Computed values

Crystal, Space group, Theory, Minimum over k of Ec(k) − Ev(k) in r2SCAN-based G0W0 [eV], Difference between the direct and fundamental band gaps (G0W0 from r2SCAN) [eV]
Ba2NbO2F5, Cc, G0W0 from r2SCAN, 6.49, 0.05